Calculated properties

HSE06 predicts that K3TeF in Pm-3m has a calculated bandgap energy of 3.29 eV. LDA gives SrPb4Se5 in Immm, #71 a calculated bandgap energy of 0.84 eV. PBEsol gives CsLi2TeBr in I4mm, #107 (using the CsLi2TeCl cell parameters) a calculated bandgap energy of 2.62 eV. HSE06 predicts that Pd2In3 in P-3m1, #164 (-2% [11-20] uniaxial strain) has a calculated bandgap energy of 0.00 eV. HSE06+D3(BJ) gives LuClI2 in P21/m, #11 a calculated bandgap energy of 3.46 eV. HSE06 predicts that Be3ZnSe4 in P-43m (at 12 GPa) has a calculated bandgap energy of 3.32 eV. HSE06 gives V4Mo in R-3m, #166 (pressurized to 16 GPa) a calculated bandgap energy of 0.00 eV. HSEsol predicts that ReGa in P213, #198 has a calculated bandgap energy of 0.00 eV. GW (G0W0@HSE06) predicts that Mg2CuAlSe4 in I-42m, #121 has a calculated bandgap energy of 2.98 eV. HSE06 predicts that TiMn2 in I4/mmm has a calculated bandgap energy of 0.00 eV. PBEsol predicts that CrMo3Ru2 in R-3m, #166 ((11-20) plane strained biaxially by +1.2%) has a calculated bandgap energy of 0.00 eV. LDA gives ordered Mg0.75Cd0.25O in Pmmm, #47 a calculated bandgap energy of 1.84 eV.